At the GGA-PBE level, tetragonal Ba2ZrTiO6 (P4mm) (ε_biax = -2% in the (001) plane) shows an energy difference ΔE with respect to the unstrained lattice of 11.25 meV per atom and a mean biaxial stress (tension positive) of -6.187 GPa.